Calculations on SrTiO3 in Amm2, No. 38 (+3% uniaxial strain along [001]) with GW (G0W0 from LDA) yield a computed band gap E_g of 4.01 eV. Measurements on unstrained SrTiO3 (Pm-3m) find a band gap of 3.2 eV (bulk).
With r²SCAN, we obtain for La4MgOS6 in P63mc, No. 186 (+2% uniaxial strain along [0001]) a computed band gap E_g of 3.13 eV.
Calculations on SrY2Si2 in P4mm, No. 99 (-1% uniaxial strain along [001]) with B3LYP (remark: doubtful: the step to a band edge, which was taken from another method's bands, may not hold here) yield a computed band gap E_g of 0.98 eV.
Calculations on Hf4CO3 in Pmmm, No. 47 (on the lattice of Hf4CN3) with LDA yield a computed band gap E_g of 0.00 eV.
With PBE+D2, we obtain for InGaAl2Se6 in P-3m1, No. 164 a computed band gap E_g of 0.00 eV.
Calculations on ZrVN2 in P-3m1 with GGA-PBE yield a computed band gap E_g of 0.00 eV.
Calculations on CO2 in P3121, No. 152 with GW (G0W0 from PBEsol) yield a computed band gap E_g of 9.08 eV.
With HSE06@PBE, we obtain for AlNO4 in P3221, No. 154 a computed band gap E_g of 7.77 eV.
Calculations on HfSSe in P2/m, No. 10 (-1.5% biaxial strain in the (100) plane) with B3LYP yield a computed band gap E_g of 1.47 eV.
Calculations on Na2S in P63/mmc, No. 194 with GW (G0W0 from PBE) yield a computed band gap E_g of 3.15 eV.
With GLLB-SC, we obtain for ScGaN2 in Fd-3m, No. 227 a computed band gap E_g of 2.98 eV.
Calculations on Cs2Ge2Cl3Br3 in Cm, No. 8 (at 2 GPa) with HSE06@PBE yield a computed band gap E_g of 0.62 eV.
Calculations on CdHgZn2S4 in P3m1 (+2% biaxial strain in the (10-10) plane, other dimensions held) with HSE06@PBE yield a computed band gap E_g of 1.63 eV.
Calculations on CaAl2HfO6 in Imm2 (at 12 GPa) with HSE06@PBE yield a computed band gap E_g of 6.08 eV.
With HSE06@PBE, we obtain for SnSi4C5 in P3m1, No. 156 a computed band gap E_g of 1.84 eV.
Calculations on SnC in P63mc, No. 186 with GGA-PBEsol yield a computed band gap E_g of 0.84 eV.